Relaxed structures from a DFT study of an O vacancy near the interface of amorphous Al2O3 on ZnO(11-20)

They can include metastable forms and reference structures, such as a clean host or a free molecule. Learned potentials proposed many of the starting structures, and made any amorphous part.

A reaction's end (Al50H2O138Zn64), relaxed in r2SCAN:
254
Lattice="11.2082 0 0 0 10.4233 0 0 0 24.4161" pbc="T T T"
Zn 7.54 2.727 0.267
O 3.95 7.193 0.533
O 9.624 1.768 0.602
Zn 3.82 5.195 0.645
O 7.559 10.09 0.606
Zn 9.545 10.232 0.604
O 7.54 4.646 0.691
Zn 1.863 2.652 0.815
O 1.864 4.659 0.791
O 9.461 7.318 0.847
Zn 2.006 7.963 0.79
Zn 7.631 7.977 0.839
O 2 9.865 0.791
O 3.781 2.113 0.866
Zn 9.292 5.288 0.944
Zn 3.748 0.111 0.968
O 6.715 2.113 2.182
Zn 1.026 0.007 2.344
Zn 6.726 0.161 2.314
Zn 10.331 2.549 2.257
O 4.729 4.677 2.301
Zn 6.633 5.231 2.252
Zn 4.828 7.831 2.273
O 10.381 9.795 2.344
O 1.017 1.989 2.392
Zn 4.881 2.716 2.412
O 10.396 4.547 2.365
O 1.121 7.21 2.419
O 6.68 7.226 2.358
Zn 10.477 7.841 2.439
O 4.88 9.818 2.353
Zn 1.018 5.261 2.493
Zn 7.604 2.639 3.849
O 3.891 1.977 3.937
O 9.455 1.972 3.916
O 7.576 4.609 3.909
O 3.903 7.22 3.904
O 7.609 9.802 3.894
Zn 2.017 2.583 3.975
O 2.021 4.558 3.994
Zn 3.861 5.247 3.964
Zn 9.445 5.184 3.994
O 9.48 7.161 3.992
Zn 7.62 7.82 3.972
Zn 2.043 7.858 4.012
O 2.021 9.823 3.966
Zn 3.895 10.419 3.966
Zn 9.473 10.42 3.966
O 6.692 1.954 5.483
Zn 10.409 2.563 5.529
O 4.815 4.564 5.545
Zn 6.678 5.196 5.538
Zn 6.702 10.399 5.536
O 1.062 1.938 5.563
Zn 4.832 2.588 5.553
O 10.414 4.54 5.578
Zn 1.067 5.181 5.599
O 1.08 7.152 5.569
O 6.695 7.168 5.583
Zn 4.837 7.795 5.55
Zn 10.419 7.772 5.612
O 4.837 9.767 5.551
O 10.409 9.752 5.573
Zn 1.063 10.389 5.583
O 3.892 1.921 7.143
O 9.488 1.895 7.143
Zn 7.632 2.538 7.104
O 7.625 4.514 7.127
O 7.627 9.732 7.141
Zn 2.018 2.525 7.17
O 2.03 4.496 7.162
Zn 9.49 5.136 7.212
Zn 3.881 5.151 7.174
O 3.908 7.125 7.154
O 9.475 7.111 7.211
Zn 2.046 7.765 7.175
Zn 7.616 7.759 7.216
O 2.029 9.738 7.166
Zn 9.495 10.339 7.225
Zn 3.89 10.368 7.161
O 6.708 1.884 8.726
Zn 4.853 2.534 8.737
Zn 10.441 2.469 8.749
Zn 6.696 5.14 8.728
O 1.095 7.087 8.722
O 4.837 9.705 8.749
O 1.087 1.824 8.763
O 10.431 4.448 8.814
O 4.835 4.51 8.785
Zn 1.083 5.126 8.765
O 6.677 7.11 8.845
Zn 4.79 7.732 8.806
Zn 10.446 7.7 8.825
O 10.415 9.68 8.839
Zn 1.083 10.259 8.813
Zn 6.703 10.325 8.773
O 3.953 1.861 10.342
Zn 2.087 2.457 10.305
Zn 7.678 2.483 10.297
O 2.042 4.402 10.313
O 7.667 4.466 10.3
O 7.661 9.66 10.344
Zn 3.842 10.286 10.333
O 9.512 1.768 10.361
Zn 3.859 5.129 10.379
Zn 9.546 5.098 10.44
O 3.867 7.101 10.427
O 9.509 7.064 10.441
Zn 7.666 7.7 10.432
O 2.01 9.593 10.402
Zn 1.853 7.555 10.534
Zn 9.557 10.172 10.557
Zn 10.532 2.387 11.859
Zn 6.71 5.125 11.884
Zn 1.16 5.354 11.865
O 4.86 9.734 11.925
O 1.175 1.772 11.99
O 6.753 1.773 11.967
Zn 4.868 2.5 11.966
O 4.858 4.52 12.045
Zn 10.762 7.496 12.008
Zn 4.801 7.742 12.04
Zn 6.761 10.162 12.034
O 10.487 4.344 12.127
Zn 1.193 10.151 12.129
O 6.715 7.087 12.226
O 10.528 9.555 12.212
O 7.799 4.074 13.091
O 2.41 4.269 13.143
O 8.077 9.305 13.182
O 3.634 1.666 13.267
Al 7.706 2.362 13.344
Al 2.087 2.527 13.334
O 9.247 6.493 13.259
O 2.63 9.419 13.31
O 9.347 1.593 13.396
Al 9.356 4.769 13.48
O 3.805 6.822 13.493
Al 7.886 7.59 13.527
Al 4.107 10.389 13.497
Al 3.951 5.033 13.561
O 0.884 7.027 13.617
Al 9.63 9.994 13.885
Al 2.429 7.826 13.99
H 0.489 5.348 14.349
O 5.493 10.04 14.446
O 0.824 2.86 14.529
O 11.172 0.331 14.624
O 6.8 1.997 14.784
Al 10.495 2.018 14.802
O 4.837 4.175 14.834
H 11.171 5.053 14.814
O 9.989 8.478 14.842
O 9.597 3.81 14.972
Al 0.148 7.452 15.168
O 7.563 7.386 15.301
Al 6.781 0.269 15.37
O 8.549 0.012 15.5
O 1.628 8.373 15.573
Al 1.404 4.149 15.678
O 2.699 5.525 15.687
O 2.548 0.557 15.867
Al 6.204 3.239 15.897
Al 1.096 10.104 15.862
O 6.809 4.92 16.224
Al 9.041 7.848 16.219
O 4.959 7.738 16.339
Al 3.879 4.179 16.351
Al 6.343 6.626 16.378
O 10.097 1.901 16.538
O 2.507 3.116 16.48
O 10.442 6.741 16.512
Al 9.797 3.622 16.756
O 0.187 4.42 16.888
O 4.814 2.688 16.951
Al 3.411 6.78 17.015
O 6.337 0.114 17.063
Al 9.443 0.258 17.064
Al 3.264 1.578 17.093
O 7.396 2.826 17.288
O 11.099 9.891 17.271
O 4.491 5.403 17.544
O 8.737 8.8 17.652
Al 5.025 9.163 17.663
O 1.748 6.735 17.805
Al 7.371 4.67 17.917
O 4.005 0.124 18.024
Al 0.146 5.941 17.99
O 7.176 6.622 17.986
O 9.14 4.545 18.149
Al 7.021 1.345 18.194
O 3.846 7.941 18.42
O 8.664 0.781 18.6
O 2.201 1.61 18.675
Al 7.613 8.12 18.86
Al 11.093 9.09 18.875
O 2.78 4.193 19.057
Al 4.492 4.559 19.132
O 10.664 7.351 19.101
O 6.162 9.115 19.148
Al 1.325 3.086 19.222
O 6.248 4.195 19.233
Al 2.343 7.642 19.19
Al 2.843 0.119 19.331
O 1.621 9.237 19.348
O 10.854 2.418 19.366
O 0.346 4.782 19.392
Al 9.951 3.991 19.73
O 6.287 1.518 19.899
Al 9.674 1.299 20.087
O 10.361 9.982 20.211
O 8.633 2.815 20.297
Al 5.748 10.287 20.445
Al 6.965 3.17 20.53
O 8.164 7.756 20.489
O 2.2 6.659 20.557
Al 9.809 6.988 20.647
O 3.956 10.287 20.745
Al 2.379 4.832 20.8
O 4.236 4.762 20.885
O 9.475 5.264 20.913
O 1.682 3.127 21.005
O 6.901 4.418 21.817
O 11.042 7.664 21.773
O 6.671 9.692 21.84
O 1.39 0.177 22.041
O 10.145 1.214 21.98
Al 10.874 9.965 21.968
Al 7.119 7.826 22.118
Al 5.332 5.118 22.187
O 5.476 6.879 22.166
Al 1.613 7.144 22.193
Al 1.631 1.978 22.271
Al 3.151 10.14 22.403
Al 8.667 4.973 22.514
O 1.886 5.334 22.472
O 2.942 8.307 22.589
O 3.3 1.606 22.752
O 8.492 6.827 22.783
O 8.795 3.333 23.114
Al 10.114 2.288 23.395
Al 4.598 7.955 23.434
O 10.151 9.259 23.444
O 6.135 1.607 23.626
O 0.667 2.733 23.577
O 4.659 4.198 23.562
O 10.309 5.356 23.609
Al 10.211 7.404 23.562
O 4.537 9.841 23.616
Al 6.375 10.198 23.613
Al 4.563 2.421 23.699
Al 0.846 5.168 23.838
O 6.411 8.285 23.812
O 0.854 7.055 23.948

A reaction's end (Al50H2O138Zn64), relaxed in r2SCAN:
254
Lattice="11.2082 0 0 0 10.4233 0 0 0 24.4161" pbc="T T T"
Zn 7.516 2.732 0.262
O 3.939 7.189 0.519
O 9.695 1.758 0.597
Zn 3.826 5.189 0.624
O 7.567 10.082 0.592
Zn 9.56 10.226 0.599
O 7.546 4.638 0.714
Zn 1.867 2.646 0.804
O 1.869 4.642 0.761
Zn 1.985 7.939 0.772
Zn 7.636 7.957 0.818
O 1.995 9.84 0.811
Zn 3.74 0.098 0.938
O 3.783 2.107 0.853
Zn 9.305 5.273 0.948
O 9.472 7.305 0.85
O 6.728 2.105 2.193
Zn 6.737 0.149 2.306
Zn 10.347 2.543 2.269
O 4.731 4.671 2.289
Zn 6.638 5.233 2.268
Zn 4.83 7.83 2.255
O 4.881 9.819 2.335
O 1.04 1.986 2.395
Zn 4.887 2.705 2.401
O 10.408 4.541 2.379
O 1.126 7.201 2.432
O 6.687 7.23 2.36
Zn 10.481 7.835 2.443
O 10.383 9.791 2.355
Zn 1.031 10.422 2.359
Zn 1.036 5.251 2.472
O 3.911 1.98 3.947
O 9.477 1.976 3.94
Zn 7.618 2.638 3.859
O 7.59 4.611 3.923
O 3.921 7.221 3.905
O 7.616 9.806 3.902
Zn 2.033 2.583 3.988
O 2.03 4.562 4
Zn 3.876 5.244 3.96
Zn 9.464 5.183 4.009
O 9.495 7.164 4.013
Zn 7.631 7.822 3.973
Zn 2.057 7.854 4.019
O 2.035 9.822 3.983
Zn 3.912 10.419 3.96
Zn 9.483 10.421 3.978
O 6.717 1.964 5.51
Zn 4.856 7.8 5.548
O 1.096 1.953 5.601
Zn 4.85 2.591 5.567
Zn 10.433 2.568 5.558
O 10.436 4.547 5.601
O 4.829 4.572 5.552
Zn 1.092 5.179 5.618
Zn 6.699 5.198 5.557
O 1.11 7.157 5.602
O 6.72 7.176 5.602
Zn 10.447 7.783 5.62
O 4.85 9.774 5.558
O 10.43 9.764 5.59
Zn 1.088 10.401 5.597
Zn 6.717 10.406 5.55
Zn 7.662 2.545 7.134
O 7.655 4.524 7.145
O 3.917 1.93 7.169
O 9.528 1.915 7.192
Zn 2.045 2.548 7.222
O 2.047 4.525 7.208
Zn 9.522 5.146 7.241
Zn 3.908 5.164 7.188
O 3.937 7.142 7.172
O 9.536 7.125 7.243
Zn 2.064 7.765 7.207
Zn 7.674 7.77 7.218
O 2.042 9.742 7.191
O 7.653 9.744 7.155
Zn 3.909 10.374 7.175
Zn 9.521 10.357 7.243
O 1.128 1.891 8.844
O 6.751 1.892 8.764
Zn 4.885 2.532 8.771
Zn 10.465 2.499 8.815
O 4.859 4.511 8.793
Zn 1.116 5.113 8.838
Zn 6.724 5.138 8.752
O 1.138 7.091 8.809
Zn 4.916 7.748 8.776
O 4.869 9.721 8.762
Zn 1.088 10.336 8.808
Zn 6.742 10.333 8.801
O 10.453 4.483 8.859
O 6.782 7.111 8.864
Zn 10.479 7.725 8.864
O 10.434 9.702 8.87
O 7.668 4.47 10.334
O 9.569 1.823 10.446
O 3.984 1.884 10.379
Zn 7.705 2.48 10.361
O 2.056 4.412 10.412
Zn 3.893 5.11 10.4
O 4.033 7.076 10.388
Zn 2.164 7.728 10.362
O 2.038 9.698 10.385
O 7.676 9.653 10.381
Zn 3.903 10.324 10.365
Zn 2.104 2.434 10.473
Zn 9.544 5.069 10.501
O 9.589 7.054 10.503
Zn 7.711 7.691 10.501
Zn 9.553 10.232 10.582
Zn 6.699 5.084 11.938
O 6.741 1.756 11.994
Zn 10.607 2.356 12.015
O 1.407 6.957 11.98
O 4.864 9.681 11.951
Zn 4.843 2.461 12.058
O 4.827 4.489 12.081
Zn 1.198 4.993 12.095
Zn 10.577 7.558 12.14
Zn 4.818 7.695 12.098
Zn 6.756 10.145 12.082
Zn 1.156 10.223 12.127
O 1.27 1.787 12.172
O 10.491 4.359 12.171
O 10.488 9.594 12.221
O 6.72 7.044 12.262
O 7.831 4.059 13.105
O 8.051 9.239 13.216
O 2.566 9.371 13.211
O 9.211 6.465 13.337
O 3.698 1.585 13.362
O 9.282 1.586 13.423
Al 7.667 2.361 13.385
O 2.416 4.179 13.435
O 3.696 6.786 13.45
Al 4.071 10.282 13.536
Al 9.384 4.745 13.583
Al 3.968 5.033 13.609
Al 7.829 7.542 13.629
H 0.307 7.595 13.584
Al 2.143 7.71 13.57
Al 2.158 2.367 13.81
Al 9.567 9.923 13.958
O 0.568 2.914 14.432
O 5.484 9.98 14.473
O 11.086 0.278 14.629
H 0.427 5.622 14.593
O 6.728 1.995 14.808
Al 10.381 1.962 14.848
O 4.914 4.245 14.862
O 9.876 8.411 14.981
O 9.529 3.823 15.077
Al 11.193 7.213 15.15
O 1.511 8.172 15.348
Al 6.746 0.268 15.391
Al 1.344 4.332 15.387
O 7.475 7.319 15.368
O 8.517 0.053 15.513
O 2.426 0.496 15.636
O 2.747 5.56 15.745
Al 1.025 9.91 15.747
O 2.554 3.023 15.822
Al 6.168 3.238 15.948
Al 3.818 4.198 16.299
O 6.865 4.872 16.267
Al 8.941 7.722 16.338
O 4.955 7.753 16.34
Al 6.249 6.528 16.466
O 10.101 1.875 16.599
O 10.334 6.623 16.61
Al 9.967 3.627 16.78
Al 3.18 1.55 16.861
O 0.379 4.364 16.916
O 4.682 2.725 16.967
Al 3.402 6.814 16.969
O 6.314 0.099 17.083
Al 9.442 0.209 17.076
O 11.106 9.82 17.245
O 7.298 2.766 17.347
O 4.575 5.448 17.48
Al 5.015 9.155 17.624
O 8.716 8.811 17.69
O 3.898 0.083 17.819
O 1.735 6.811 17.787
Al 7.435 4.586 17.922
Al 0.187 5.931 17.997
O 7.227 6.612 18.002
Al 7.026 1.287 18.23
O 9.202 4.468 18.162
O 2.148 1.637 18.429
O 3.862 7.945 18.424
O 8.673 0.755 18.624
O 2.789 4.191 18.862
Al 7.585 8.122 18.885
Al 11.091 9.07 18.87
Al 4.512 4.54 19.041
Al 1.324 3.086 19.102
O 10.671 7.338 19.123
Al 2.82 0.17 19.19
O 6.268 4.201 19.237
Al 2.357 7.688 19.178
O 6.134 9.128 19.15
O 1.62 9.278 19.329
O 10.867 2.414 19.381
O 0.394 4.782 19.434
Al 9.97 3.975 19.76
O 6.282 1.504 19.919
Al 9.679 1.287 20.088
O 10.373 9.972 20.217
O 8.639 2.803 20.315
Al 6.964 3.159 20.526
O 2.19 6.676 20.519
O 8.148 7.753 20.51
Al 5.722 10.284 20.451
Al 9.796 6.981 20.647
Al 2.32 4.84 20.674
O 3.913 10.338 20.652
O 4.19 4.764 20.788
O 1.782 3.068 20.872
O 9.464 5.254 20.919
O 6.868 4.405 21.815
O 11.027 7.633 21.782
O 6.64 9.679 21.841
O 1.378 0.201 22.043
O 10.137 1.21 21.985
Al 10.874 9.968 21.974
Al 5.277 5.109 22.114
Al 7.098 7.809 22.123
Al 1.648 2.007 22.212
O 5.45 6.87 22.151
Al 1.599 7.112 22.167
Al 3.134 10.143 22.34
O 1.829 5.287 22.377
Al 8.637 4.964 22.519
O 2.923 8.305 22.55
O 3.299 1.608 22.729
O 8.465 6.81 22.804
O 8.769 3.32 23.126
Al 10.115 2.3 23.383
Al 4.572 7.951 23.413
O 10.17 9.241 23.45
O 0.672 2.821 23.502
O 4.622 4.197 23.512
O 6.124 1.6 23.635
O 10.293 5.335 23.606
Al 10.225 7.376 23.561
O 4.514 9.84 23.575
Al 6.361 10.189 23.61
Al 4.554 2.421 23.678
Al 0.837 5.076 23.777
O 6.384 8.276 23.816
O 0.872 6.997 23.929
